DFT results

We ran MACE-MPA-0 (machine-learned potential) on FeGaZn [Pmmm] and found that its lowest optical phonon at the zone centre (negative if imaginary) is 121.6 cm⁻¹.
We ran N12 on UPTe [P4/nmm] and found that its lowest optical phonon at the zone centre (negative if imaginary) is 37.89 cm⁻¹.
We ran PET-OMAD-S (machine-learned potential) on AlBN2 [R3m] and found that its lowest optical phonon at the zone centre (negative if imaginary) is 301.1 cm⁻¹.
When CaLaGaGe [Amm2] is calculated with DFT-HSE06, the lowest optical phonon at the zone centre (negative if imaginary) is 99.87 cm⁻¹.
We ran EAM (force field) on TiCoPtAl [F4̄3m] and found that its lowest optical phonon at the zone centre (negative if imaginary) is 128.3 cm⁻¹.
We ran rVV10 on C₈H₅BrN₂O₆ [P1̄] and found that its lowest optical phonon at the zone centre (negative if imaginary) is 31.94 cm⁻¹.
When Cr₃Pt₂Pd₅ [P4/mmm] is calculated with PET-OMat-S (machine-learned potential), the lowest optical phonon at the zone centre (negative if imaginary) is 46.74 cm⁻¹.
When CsNa2As [Pmmn] is calculated with MACE-MPA-0 (machine-learned potential), the lowest optical phonon at the zone centre (negative if imaginary) is 38.51 cm⁻¹.
We ran PET-OMAD-S (machine-learned potential) on Ga4Al2As3P3 [P3m1] and found that its lowest optical phonon at the zone centre (negative if imaginary) is 40.48 cm⁻¹.
We ran PET-OMAD-S (machine-learned potential) on AgInBi [R3m] and found that its lowest optical phonon at the zone centre (negative if imaginary) is 32.63 cm⁻¹.
We ran MACE-MPA-0 (machine-learned potential) on Zr₈NiPdGa₂ [P422] and found that its lowest optical phonon at the zone centre (negative if imaginary) is 78.33 cm⁻¹.
When AuCu₂Al₃ [P4/mmm] is calculated with SevenNet-0 (machine-learned potential), the lowest optical phonon at the zone centre (negative if imaginary) is 47.93 cm⁻¹.